Calculated properties

FeCo5Al6 (space group Cmmm), neutral B at an interstitial site, 36-atom supercell by DFT-r2SCAN -> maximum displacement of a host atom from its unrelaxed position 0.288 angstrom
HgZn5Se3Te3 (space group P3m1), neutral Se on the Zn site (site 3 of 5), 36 atoms per supercell, pure elements as reference by r2SCAN+SOC (remark: doubtful: it includes the strain energy of another functional's geometry) -> formation energy 2.68 eV
Ta3W4Mo (space group P4/mmm), Bi substituting for Ta (site 2 of 2), substituted fraction x = 1/12 by PET-MAD-S 1.6 (machine-learned potential) -> substitution energy E_sub 2.74 eV
Y6Pt13Ga4 (space group Im-3m), Zn substituting for Pt (next to 6 Y), substituted fraction x = 1/26 by DFT-r2SCAN -> substitution energy E_sub 2.58 eV